Relaxed structures from a DFT study of these cases:
- cleavage on the (11-20) plane of Re (P63/mmc)
- the (11-20) surface of Re (P63/mmc); cut between atomic planes 1.38 Å apart

They can include metastable forms, forms that only their symmetry keeps from distorting, and reference structures, such as a clean host or a free molecule. Many lattices were held, and may come from another functional. Learned potentials proposed many of the starting structures, and made any amorphous part.

A slab (24 Re atoms), relaxed in r2SCAN with the first 6 atoms held:
24
Lattice="4.4617 0 0 0 4.7743 0 0 0 29" pbc="T T F"
Re 3.346 0.796 13.141
Re 1.115 3.979 13.141
Re 1.115 1.591 14.519
Re 3.346 3.183 14.519
Re 3.346 0.796 15.898
Re 1.115 3.979 15.898
Re 3.346 3.163 6.577
Re 3.346 0.865 7.621
Re 1.115 3.948 7.594
Re 1.115 1.578 8.917
Re 3.346 3.21 9.077
Re 3.346 0.818 10.349
Re 1.115 3.965 10.373
Re 1.115 1.586 11.742
Re 3.346 3.175 11.79
Re 1.115 1.6 17.248
Re 3.346 3.189 17.297
Re 3.346 0.809 18.666
Re 1.115 3.956 18.69
Re 1.115 1.565 19.962
Re 3.346 3.196 20.122
Re 3.346 0.827 21.445
Re 1.115 3.909 21.417
Re 1.115 1.611 22.461

A slab (24 Re atoms), relaxed in r2SCAN with the first 8 atoms held:
24
Lattice="4.4617 0 0 0 4.7743 0 0 0 27.7" pbc="T T F"
Re 1.115 1.591 11.763
Re 3.346 3.183 11.763
Re 3.346 0.795 13.141
Re 1.115 3.978 13.141
Re 1.115 1.591 14.519
Re 3.346 3.183 14.519
Re 3.346 0.795 15.898
Re 1.115 3.978 15.898
Re 1.115 1.696 6.397
Re 3.346 3.078 6.397
Re 3.346 0.83 7.543
Re 1.115 3.944 7.543
Re 1.115 1.601 8.979
Re 3.346 3.173 8.979
Re 3.346 0.787 10.365
Re 1.115 3.987 10.365
Re 1.115 1.6 17.295
Re 3.346 3.174 17.295
Re 3.346 0.786 18.681
Re 1.115 3.988 18.681
Re 1.115 1.557 20.117
Re 3.346 3.217 20.117
Re 3.346 0.691 21.263
Re 1.115 4.083 21.263
